SCAN+rVV10 predicts that Ga$_6$NP$_5$ [P3m1] has a mean atomic volume of 19 Å3/atom. DFT (r2SCAN) gives Ba$_4$ZrTaRu$_2$O$_{12}$ [R$\bar{3}$m] (biaxially strained by -0.5% in the (0001) plane) an a-axis length of 5.851 Å, a lattice constant c of 28.78 Å, a crystal density of 7.097 g/cc, a mean NN distance of 2.171 Å, a shortest Ta nearest-neighbour distance of 2.010 Å and a longest Ta–neighbour distance in the first coordination sphere of 2.010 Å. HSE12 predicts that ZrW$_2$SeS$_5$ [Cm] has a calculated electronic band gap of 0.0 eV. r²SCAN-L gives In4Ga2N3As3 [P3m1] (+2.25% biaxial strain in the (0001) plane) a DOS within ~0.4 eV of E$_F$ of 0.121 states/eV per atom. DFT-PBEsol gives the Pd-Cd compound Pd$_3$Cd [Pm$\bar{3}$m] (lattice fixed to that of Pd$_3$In) a Voigt-Reuss-Hill Poisson ratio ν$_{VRH}$ of 0.380, a longitudinal wave speed c$_L$ in a polycrystal of 4.329 km/s, a transverse elastic wave velocity in the polycrystal of 1.904 km/s and a θ$_D$^el of 255.9 K. DFT (r2SCAN) gives Ba3Al2Ge2 [Immm] a mean atomic volume of 32 Å3/atom. r²SCAN+D3(BJ) gives niobium sulfide (NbS$_2$) [P$\bar{6}$m2] (shear strain of +4.5% between the [11$\bar{2}$0] and [1$\bar{1}$00] directions) a calculated electronic band gap of 0.0 eV. Measurements on unstrained NbS2 (phase not stated) find a band gap of 0 eV (a metal, no gap). SCAN+rVV10 predicts that CsMgIrCl6 [P312] has a mean atomic volume of 29 Å3/atom. GW (G0W0@PBE) predicts that Mo$_2$SSe$_3$ [P3m1] has a calculated electronic band gap of 1.2 eV. PET-MAD-S 1.6 (machine-learned potential) gives ZrTiGe$_2$Se$_2$ [P4mm] (lattice fixed to that of ZrTiSi$_2$Se$_2$) a K$_0$ of 93 GPa. DFT-PBEsol predicts that gallium aluminum arsenide (GaAlAs$_2$) [R3m] has an orientationally averaged effective hole mass (harmonic average) of 0.150 m0. MACE-MPA-0 (machine-learned potential) predicts that the Nb-Mo-Pd compound Nb$_6$MoPd [Cmmm] has a ΔH$_f$ of -0.1 eV/atom. PET-OMAD-S (machine-learned potential) predicts that the Zr-Ta-Al compound ZrTa$_3$Al$_2$ [Fmm2] has a K$_0$ of 145 GPa. DFT (r2SCAN) predicts that TiMnO$_3$-II (biaxially strained by -0.8% in the (0001) plane) has a relative change in the (0001) interplanar spacing of 0.771 %. DFT (r2SCAN) predicts that manganese copper germanide (Mn$_5$CuGe$_2$) [Amm2] (-1% [010] uniaxial strain) has a longest Ge–neighbour distance in the first coordination sphere of 2.746 Å and an average transverse strain of 0.735 %. SCAN gives the Fe-Ga compound Fe$_{13}$Ga$_3$ [Amm2] a calculated electronic band gap of 0.0 eV. DFT (r2SCAN) predicts that Ba4CaO5 [I4/m] has a stiffness matrix element C13 of 47.70 GPa, a stiffness matrix element C33 of 132.5 GPa, a stiffness matrix element C44 of 36.84 GPa, a Voigt-Reuss-Hill Poisson ratio ν$_{VRH}$ of 0.281, a longitudinal wave speed c$_L$ in a polycrystal of 4.818 km/s and a transverse elastic wave velocity in the polycrystal of 2.659 km/s. HSE12 gives hafnium zirconium iron arsenide (Hf$_4$Zr$_2$FeAs$_2$) [Amm2] (under uniaxial strain of -3% in the [010] direction, other dimensions fixed) a calculated electronic band gap of 0.0 eV. PBEsol+DMFT gives Ti4N3SO [Cm] a calculated electronic band gap of 0.0 eV. optB86b-vdW+SOC predicts that L12 PtNi$_3$ (shear strain of +3.6% between the [110] and [001] directions) has a net magnetization of 0.5 μ_B/atom. When unstrained PtNi3 (Cu3Au type, Pm-3m) is measured, the saturation moment per atom is 0.415 μB (0 K, ordered state). GW (G0W0@r²SCAN) gives Ba4AsTe2I [I4/mmm] a calculated electronic band gap of 1.7 eV. MACE-MPA-0 (machine-learned potential) gives the Co-Pd-Pt compound Co$_2$Pd$_3$Pt$_3$ [Fmmm] (remark: not the ground state) a θ$_D$^el of 326.7 K. mTASK gives ScP [P-6m2] (-3% uniaxial strain along [11-20]) a calculated electronic band gap of 0.0 eV. In experiments on unstrained ScP (Fm-3m), the band gap is 1.1 eV. BEEF-vdW predicts that the Sc-Au-Li-Al compound ScAuLiAl [F$\bar{4}$3m] has a mean atomic volume of 17 Å3/atom.